First-principles data

- gas-phase conversion of Al(CH<sub>3</sub>)<sub>2</sub>Cl to Al(CH<sub>3</sub>CH<sub>2</sub>O)(CH<sub>3</sub>)Cl via protonolysis by CH<sub>3</sub>CH<sub>2</sub>OH with release of CH<sub>4</sub>: ωB97X-D3(BJ) Al-O distance (new bond in the first product) 1.68 Å, Al-O Mayer bond order (new bond in the first product) 1.21, Hirshfeld charge on the Al in the first product 0.60 e, H-C distance (new bond in the second product) 1.10 Å, H-C Mayer bond order (new bond in the second product) 1.00
- AlCl2(H2O)-OAl(OH)2(H2O) cluster model of Al2O3 at the intermediate of its aqueous Al-O bond cleavage by HF with H3O⁺, 3 further explicit waters, etchant at 1 mol/L, its parts already together, a path on which the metal first binds the new group; at this point: with the bond whole and a new group other than water on the metal: B3LYP-D4/C-PCM Al-O distance (bond to the leaving group) 1.878 Å, Al-F distance (new bond) 1.792 Å, angle between the new bond and the bond to the leaving group 93 degrees
- reactant complex of the gas-phase ligand exchange Ir(hfac)(CO)2 + AlCl3 → IrCl(CO)2 + Al(hfac)Cl2, singlet; hfac: hexafluoroacetylacetonate: ωB97X-D3(BJ) Al-O distance (bond that the reaction forms) 1.92 Å, Al-O Mayer bond order (bond that the reaction forms) 0.52
- gas-phase TaH(CH<sub>3</sub>O)<sub>4</sub>···AlH<sub>3</sub> adduct formed prior to ligand exchange to TaH<sub>2</sub>(CH<sub>3</sub>O)<sub>3</sub> and AlH<sub>2</sub>(CH<sub>3</sub>O), spin singlet: ωB97X-D3(BJ) Al-O distance (bond that the reaction forms) 3.17 Å, Al-O Mayer bond order (bond that the reaction forms) 0.00